Simulation summary

Crystal, Space group, Method, E_f [eV/atom]
tetragonal TiPd4Zn3, I4/mmm, r²SCAN, -0.61
triclinic BiSc3Ge6Te12, P-1, r²SCAN, -0.50
rhombohedral HoGeTe3, R-3, r2SCAN+rVV10, -0.86
KMoO3(OH), P212121, r²SCAN, -1.95
cubic ZrVCu4, F-43m, r²SCAN, -0.09
Ti2W2N5, P-3m1, r²SCAN, -0.93
triclinic InAs3O6, P-1, r²SCAN, -1.37
tetragonal Ru3Si4, I4_122, r²SCAN, -0.41
cubic NiIr3Zn4, Im-3m, revTPSS, -0.17
LiAg2Mg4In2AlS10, C2, r²SCAN, -1.18
trigonal Y2Fe3Si6, P-3m1, r²SCAN, -0.46
orthorhombic GaIr2O6, Cmmm, r²SCAN, -1.20
hexagonal Re10OsC3N2, P-6m2, r²SCAN, -0.07
triclinic PdIn14Ge6S28, P-1, r2SCANh, -0.57
orthorhombic KMoReO7, Cmc2_1, r2SCAN+U+rVV10, -1.98
HgIn3Ge3TaO14, R-3m, HSEsol, -1.78
orthorhombic rubidium tribromoplumbate, Cmcm, r2SCAN+rVV10, -1.45
triclinic K5LiIn2NHS5, P-1, r2SCAN+rVV10, -1.06
orthorhombic BaCaLuHO3, Pnma, r²SCAN, -2.79
trigonal Dy2NH2, P-3m1, r2SCAN+rVV10, -1.32
Cu2Ga2W3MoO16, Pc, HSE06, -1.80
rhombohedral ZnAlAsSe, R3m, r2SCAN+rVV10, -0.71
Ca4Pt, P4/nbm, r²SCAN, -0.46
triclinic CuVMoTeO8, P-1, r²SCAN, -1.72